With ωB97M-V/SMD//B3LYP-D4 with no outer waters, we obtain for [Si(C4H4O5)(OH)2(H2O)] in aqueous solution (trigonal bipyramidal, singlet, ligand bound by 1 alcohol O and 1 carboxyl O, protonated at carboxyl O; ligand, in any protonation state: L-malate) a Wiberg bond order from Si to the ligand's alcohol O of 0.68, a Si-O(carboxyl) bond order (Wiberg) of 0.51, a WBI(Si–OH) of 0.75 and a Si–O(water) Wiberg bond order of 0.33.

With ωB97M-V/SMD//B3LYP-D4 with no outer waters, we obtain for [Si(C6H5O7)(OH)3]2− in water (trigonal bipyramidal, singlet, ligand bound by 1 alcohol O and 1 carboxyl O, protonated at carboxyl O; ligand, in any protonation state: citrate) a Wiberg bond order from Si to the ligand's alcohol O of 0.61, a Si-O(carboxyl) bond order (Wiberg) of 0.37, a minimum Si–OH Wiberg bond order of 0.63 and a largest Si–O(hydroxo) Wiberg bond index of 0.71.

With ωB97M-V/SMD//B3LYP-D4 with no outer waters, we obtain for [Si(C6H6O7)(OH)2(H2O)] in aqueous solution (trigonal bipyramidal, singlet, ligand bound by 1 alcohol O and 1 carboxyl O, protonated at carboxyl O ×2; ligand, in any protonation state: citrate) a Wiberg bond order from Si to the ligand's alcohol O of 0.64, a Si-O(carboxyl) bond order (Wiberg) of 0.51, a minimum Si–OH Wiberg bond order of 0.74, a largest Si–O(hydroxo) Wiberg bond index of 0.75 and a Si–O(water) Wiberg bond order of 0.37.

With ωB97M-V/SMD//B3LYP-D4 with no outer waters, we obtain for [Si(C3H4O3)(OH)3]− in water (trigonal bipyramidal, singlet, ligand bound by 1 alcohol O and 1 carboxyl O; ligand, in any protonation state: L-lactate) a Wiberg bond order from Si to the ligand's alcohol O of 0.67, a Si-O(carboxyl) bond order (Wiberg) of 0.37, a minimum Si–OH Wiberg bond order of 0.62 and a largest Si–O(hydroxo) Wiberg bond index of 0.70.